DFT results

When the gas-phase reaction Zr(OMe)4(thf) → Zr(OMe)4 + THF (thf: tetrahydrofuran) is calculated with a collision-limit estimate on ωB97M-V//PBE0-D3(BJ) (remark: not checked against measurements), the log10 of an upper bound on the high-pressure rate constant in s⁻¹ (200 °C) is 12.4.

When the gas-phase reaction AlMe2(tBu) → AlHMe2 + Me2C=CH2 is calculated with ωB97M(2)//PBE0-D3(BJ) (remark: not checked against measurements), the reaction enthalpy at 298 K is 87.4 kJ/mol.

When oxygen interstitial defect in amorphous In-Ga-Zn oxide of metal composition In:Ga:Zn = 1:3:6 (at a site where it rests at charge 0 as a peroxide ion, with O bonded to Ga at 1.92 Å, Zn at 2.23 Å, and O bonded to Ga at 1.92 Å, Ga at 1.94 Å, Fermi level at the conduction band minimum, against ½O2) is calculated with HSE06 (relaxed in HSE06) (remark: a learned potential made the glass; not checked against measurements, and a related check on crystals missed; one site in one model), the formation energy (charge 0) is 1.12 eV and the formation energy (charge -2) is -1.42 eV.

When one Ne atom in methyl-terminated OSG (SiCOH) with Me/Si = 1.0 (Si22C22O33H66 cell) (guest in the most stable position of one cell, its centre 2.37 Å from the nearest atom of the empty glass, nearest guest–host pair Ne–H at 2.54 Å) is calculated with r2SCAN on r2SCAN+rVV10 geometries (remark: not checked against measurements; the glass is a bond-switching model), the solution energy (from the free gas, negative if bound) is -0.04 eV.

When the reaction Ru(CH3)Cp(CO)2(g) + 7 O2(g) → Ru(s) + 8 CO2(g) + 4 H2(g) is calculated with CCSD(T) with measured sublimation enthalpies, the reaction enthalpy at 298 K is -30.59 eV.

We ran ωB97M-V without VV10//ωB97X-D3(BJ) on gaseous BMe(NMe2)2 (name: bis(dimethylamino)(methyl)borane) and found that its dipole moment is 0.64 D.

We ran r²SCAN on the Σ11 (77-1)/(-5-57)[1-10] asymmetric tilt grain boundary in diamond-cubic Si (remark: from thin grains and few k-points, so it can be tenths of an eV off; a lower structure may exist; may depend on the cell's size) and found that its highest occupied level relative to the bulk valence band maximum is -0.11 eV and its lowest empty level relative to the bulk conduction band minimum is -0.04 eV.

We ran r²SCAN on H at the Σ5 symmetric tilt grain boundary with [001] tilt axis and (210) GB plane in bcc Mo (1 solute atom per 0.89 nm²) (remark: only its sign was checked against measurements) and found that its Rice-Wang change in the work of separation per solute atom (negative if embrittling) (solute at its most stable site on either fracture surface) is -0.72 eV and its change in the work of separation per area (solute at its most stable site on either fracture surface) is -0.13 J/m².

When TMSCl on clean TiN(100) (coverage 0.86 per nm², reacted: split into SiC3H9 (on N and Ti) and Cl (on Ti), 1 Si-Cl bond opened) is calculated with r2SCAN+rVV10 (remark: this method missed its lab check; other products may be lower), the reactive adsorption energy from the gas (negative if exothermic) is -1.43 eV.

When wurtzite Ga0.75Sc0.25N doped with 8.33% Gd on the cation sites (0 GPa, Ga32Sc12Gd4N48 quasirandom supercell, single configuration) is calculated with HSE (remark: not checked against measurements), the lattice constant a is 3.335 Å and the lattice constant c is 5.226 Å.

We ran r2SCAN+rVV10 on a shorted capacitor of polar (Pca21) HfO2 (001) between W-ended WN(0001) electrodes (8 cation planes thick, NiAs-type WN strained to fit the film, abrupt single-domain model, polarization counted from cubic fluorite, planes counted from the interface that the polarization points away from) (remark: not checked against measurements; the electrode is strained by up to 6.7%) and found that its density of states at the Fermi level in cation plane 7 is 0.0054 per eV per cation and its density of states at the Fermi level in cation plane 8 is 0.13 per eV per cation.

We ran rev-vdW-DF2 on RuH(PF3)4 on the Ru/Si-terminated CsCl-type RuSi(110) surface (remark: this method missed its lab check; some starts fell apart, so it may be short-lived) and found that its formation energy (against Ru(s), HF(g), PH3(g) and H2(g)) is -8.51 eV.